DFT results

At the vdW-DF2 level, the SiCl<sub>4</sub> adsorption complex on clean Pd(111) (coverage 0.95 × 10¹⁴ cm⁻², molecular state) (remark: at best metastable, as a reacted form is lower in r2SCAN+rVV10) shows a shortest bond from adsorbate Si to surface Pd of 2.45 angstrom.